Calculated properties

Sr2Pt3PdAl4 (space group P-4m2), neutral Pt on the Al site (Pt_Al) (site 1 of 3), 30-site supercell / vdW-DF2 / density of states N(E) averaged over approximately EF ± 0.4 eV 0.461 states/eV per atom
Ag3Cu2Al2 (space group R3m), Rh substituting for Cu (next to 6 Ag and 6 Cu), 1 in 8 / rev-vdW-DF2 / density of states N(E) averaged over approximately EF ± 0.4 eV 0.323 states/eV per atom
La2Ir3CoSi4 (space group P-4m2), neutral Si on the Ir site (Si_Ir) (site 1 of 3), 30-site supercell / r²SCAN / average outward relaxation of the first-neighbor shell around the defect 0.035 Å / largest host-atom relaxation distance 0.039 Å
scheelite-type barium molybdate(VI) (space group I41/a), P on the Mo site (P_Mo), sublattice concentration 1/4 / TASK / total spin magnetic moment of the cell 0.999 μB / maximum site-projected spin moment 0.224 μB